Simulation summary

Within HSE06 ΔSCF on r2SCAN+rVV10 geometries, a C atom (bonded to 3 H and C; one of 4 alike) of intact adsorbed SiH2(NEt2)2 on bare monoclinic-phase ZrO₂ (1̄11) substrate (adsorbed at a surface density of 0.75 × 10¹⁴ per cm²) (remark: not checked against measurements) is found to have a C 1s binding energy shift vs. C bonded to 3 H and C in gas-phase BDEAS of -0.43 eV.
Within DFT-HSE06, Cd on Mg's site in MgO (Fm-3m) (net spin 1 μB at charge +1 and 0 μB at charge 0) (remark: from an extrapolated curve; such values missed their lab check) is found to have a reorganization energy in charge state +1, from the optimized geometry of charge state 0 of 0.77 eV and a mean number of phonons emitted (Huang–Rhys factor) on relaxing in charge state +1 from the charge 0 geometry of 11.
A Ga atom (bonded to 4 O; to 5 O without the defect; 3.22 Å from the defect) at an O vacancy holding two H (charge +2; as one H on metal and a hydroxyl; the missing O was bonded to 1 Ga and 3 Zn; nearest metals Ga at 1.6 Å, Zn at 2.1 Å, Zn at 2.1 Å, Zn at 2.6 Å and In at 3.4 Å) in amorphous indium gallium zinc oxide with an atomic ratio of In:Ga:Zn = 1:3:6 was studied in HSE06 on r2SCAN geometries (remark: such values missed their lab check; a learned potential made the glass), where its ⁷¹Ga quadrupolar coupling constant C_Q equals 26.8 MHz.
the 180° domain wall on the (101̄0) plane in wurtzite Al₀.₅₀₀Zn₀.₂₅₀Hf₀.₂₅₀N (IDB* zigzag wall, one random alloy configuration, 216-site supercell) was studied in PBEsol on r2SCAN+rVV10 geometries (remark: not checked against measurements), where its γDW equals 164 mJ/m² and its mean domain-wall motion barrier (rigid planar wall, one step) equals 240 mJ/m².
the reaction Mo((CH3)3CN)(N(CH3)2)2* → Mo(N(CH3)2)2* + (CH3)3CN* on Mo/Si-terminated tetragonal MoSi2(110) was studied in rev-vdW-DF2, where its Mo-N bond length in the transition state (breaking bond) equals 2.83 Å, its magnitude of the TS imaginary frequency with the slab atoms held fixed equals 123 cm⁻¹, its net Bader charge of the adsorbate at the transition state equals -1.08 e and its ZPE correction to Ea,fwd equals -0.04 eV.
Within r2SCAN molecular dynamics, one impact of a neutral 25 eV Br atom on adsorbate-free buckled-dimer Si(100)-p(2×2) surface (normally incident on a substrate at 0 K, aimed 0.1 Å off the outermost silicon atom, along a line 0.10 Å from top-layer silicon and 1.82 Å from silicon 1.4 Å beneath the top, depths from the outermost substrate atom, negative on the vacuum side) (remark: one trajectory, not a mean) is found to have a substrate kinetic energy Ek at 66.2 fs of 13.29 eV, a substrate kinetic energy Ek at 102.8 fs of 9.51 eV, a substrate kinetic energy Ek at 210.7 fs of 9.46 eV, a substrate kinetic energy Ek at 314 fs of 7.42 eV and a substrate kinetic energy Ek at 395 fs of 6.59 eV.
Within PBEsol at r2SCAN's lattice, Mn on Ga's site next to interstitial N in wurtzite GaN (P63mc) (charge -1, Cs symmetry, local vibrational mode: the 3rd highest of 3, in a phonon gap) (remark: its lab check passed, but had no case like this) is found to have a harmonic frequency ω of 411 cm⁻¹.
Ga vacancy (V_Ga) near the heterojunction of pseudomorphic Al₀.₂₅Ga₀.₇₅N with GaN(0001) (1.6 Å into Al₀.₂₅Ga₀.₇₅N from interface 1, Ga-face (0001) GaN against Al₀.₂₅Ga₀.₇₅N, site bonded to 4 N) was studied in DFT-r2SCAN (remark: one site in one model; a metastable level in HSE06; a broken-symmetry spin state; the same calculation in HSE06 missed its lab check), where its +1/0 CTL relative to the GaN VBM equals 0.01 eV.
Within r2SCAN+rVV10, the reaction Si-CH3 + HBr → Si-Br + CH4 of one molecule with one Si-CH3 bond in OSG (SiCOH) with one methyl group per Si atom (modeled as Si₂₂C₂₂O₃₃H₆₆) (at one 1.84 Å bond picked as typical, with the attacked Si bonded to O at 1.62, O at 1.63, O at 1.63 and C at 1.84 Å, and the leaving C to 3 H and 1 Si at angles of 111°, 111° and 111° to the bond, at the transition state) (remark: the glass is a bond-switching model) is found to have an imaginary vibrational frequency with the remaining glass atoms frozen of 236 cm⁻¹, a Si–C distance (attacked atom to leaving atom) of 2.25 Å, a d(Si–Br) between the attacked atom and the Br from the molecule of 3.00 Å, a r(Br_mol···H_transferred) of 2.04 Å and a distance between the leaving C and the transferred H of 1.20 Å.
Within DFT-HSE06, a vacancy–Ga defect pair (Va_N–Ga_Al) in AlN (aluminum nitride) (charge +2, spin 1/2, about Cs symmetry, nucleus: Al with 4 N at 1.87 to 1.91 Å, 3.02 Å from the atom with the most spin, mean of 2 alike) (remark: rough, as it's sensitive to the k-mesh; the isotropic part lacks core polarization) is found to have an isotropic component of the aluminum-27 hyperfine interaction of 9.30 MHz and an axial part b of the aluminum-27 hyperfine interaction (A∥ = A_iso + 2b) of 0.69 MHz.
A recoiling Al atom in AlF3 (α-AlF3 structure, bonded to 6 F, 176-atom cell at 0 K, kicked about 3° off [10-10], 40° from pointing at a bonded neighbour, on a line that passes 1.1 Å from the F atom 1.4 Å ahead, one trajectory after a recoil of 81 eV) was studied in HSE06 on r2SCAN geometries (remark: not checked against measurements), where its stored defect energy after relaxation equals 7.71 eV.
[Mg(C₂H₅O₇P₂)(H₂O)₄]⁻ in aqueous solution (octahedral, singlet, ligand bound by 2 phosphoryl O, protonated at alcohol O and phosphoryl O; ligand, in any protonation state: 1-hydroxyethane-1,1-diphosphonate) was studied in B3LYP-D4/C-PCM with no outer waters, where its harmonic frequency of the highest-energy normal mode equals 3841 cm⁻¹.
Antisite disorder in Ru2Al3 (I4/mmm) (long-range order parameter 0.00, where 1 is ordered and 0 random, begun with parallel moments) was studied in DFT-PBEsol (remark: the lattice partly rebuilt itself on relaxing; a cell changed shape, which a film might not allow; relaxed without spin), where its magnetic moment magnitude averaged over atoms equals 0.00 μB and its maximum absolute atomic magnetic moment equals 0.00 μB.
Ca on Y's site in cubic Y2O3 (Ia-3) (charge 0, spin 1/2, on the Y site with 6 O at a mean 2.28 Å, about C1 symmetry, nucleus: O with 4 Y at 2.25 to 2.33 Å, 2.84 Å from the atom with the most spin) was studied in DFT-HSE06 (remark: a lower, rearranged state exists), where its oxygen-17 hyperfine interaction tensor eigenvalue closest to zero equals 2.98 MHz, its ¹⁷O HFC principal value Aii (second largest in magnitude) equals 3.06 MHz, its largest-magnitude principal value of the ¹⁷O hyperfine tensor equals -27.1 MHz and its core correction A1c to the ¹⁷O Fermi-contact hyperfine coupling equals 8.53 MHz.
the transformation of surface-bound MoO₂(NH₂)Br₂ into surface-bound MoO₂(HBr)(NH)Br on the Mo/N-terminated (001) facet of β-phase Mo₂N was studied in harmonic transition-state theory on rev-vdW-DF2 (remark: this method missed its lab check on barriers), where its decadic logarithm of the backward rate coefficient in s⁻¹ at 300 °C equals 11.9.
An O atom (neighbours Ga at 1.89 Å (which has 5 O), Ga at 1.90 Å (4 O), Ga at 1.99 Å (5 O), Ga at 2.10 Å (4 O); 3.97 Å from the defect) at an O vacancy holding one H (charge -1; as H on metal; the missing O was bonded to 3 Ga; nearest metals Ga at 1.6 Å, Ga at 1.9 Å, Ga at 2.1 Å, Ga at 3.2 Å and Ga at 3.4 Å) in amorphous Ga2O3 was studied in LAK ΔSCF on r2SCAN geometries (remark: not checked against measurements; a learned potential made the glass; metals trap two of the electrons; without the cell's charged background, about 0.2 eV higher per unit of positive charge), where its ΔBE(O 1s) relative to the O mean in the defect-free film equals 0.66 eV.